First-principles data

amorphous InGaZnO4, O atom (bonded to 1 In, 1 Ga and 1 Zn; to 1 In, 1 Ga and 2 Zn without the defect; 3.29 Å from the defect) at interstitial H (charge +1; as a hydroxyl; nearest metals Ga at 2.4 Å, Zn at 2.4 Å, Zn at 2.5 Å, Zn at 2.8 Å and Ga at 2.9 Å) by r2SCAN meta-GGA (remark: not checked against measurements; a learned potential made the glass; without the cell's charged background, about 0.2 eV higher per unit of positive charge; with the core hole its sign may differ) → initial-state ΔBE(O 1s) vs. the O mean in the defect-free film 0.21 eV, defect-induced initial-state shift in the O 1s binding energy of the same atom -0.01 eV